Simulation summary

compound  space group  functional  result
Br₅K₃Mg  I4/mcm, tetragonal  r²SCAN+rVV10  magnesium electric field gradient (V_zz) -0.53 ×10²¹ V/m²; η_Q(Mg) 0.00; magnitude of the Mg quadrupole coupling constant 2.57 MHz; highest-frequency Mg NQR line 0.771 MHz
YAg5Te4  Immm  r²SCAN+rVV10  average Bader charge of Ag 0.20 e; average Bader charge of Y 1.87 e; average Bader charge of Te -0.71 e